Calculated properties

formula & space group & system & functional & hole effective mass mh* harmonically averaged over directions [m₀] & expt. \\
\hline
trigonal HgSe & P3_221, No. 154 & under uniaxial strain of +2.4% in the [1-100] direction & TASK & 1.267 & unstrained HgSe (zinc blende, F-43m): hole mass 0.78 m_e (single value) \\